Calculated properties

Compound & Symmetry & Case & Theory & Remark & Top optical phonon [cm⁻¹] \\
\hline
Y2CuZnP2O2 & P-4m2 & - & MACE-MPA-0 (machine-learned potential) & without LO-TO splitting & 494 \\
ordered Mg0.2Hg0.4Cd0.4S & Imm2 & - & PET-OMAD-S (machine-learned potential) & without LO-TO splitting & 348 \\
Ba2Zn2Al & Immm & on the lattice of Sr2Zn2Al & HSE & without LO-TO splitting & 274 \\
cristobalite-type PNO & I212121 & - & GGA-PBEsol & without LO-TO splitting & 1255 \\